Calculated properties

Calculations on PtPd2IrSi4 [Pm, #6] with r²SCAN yield a V/N of 14.7 Å³ per atom.
With GGA-PBEsol, we obtain for Pb3ZrHf2O9 [Pmm2, #25] a V/N of 14.2 Å³ per atom.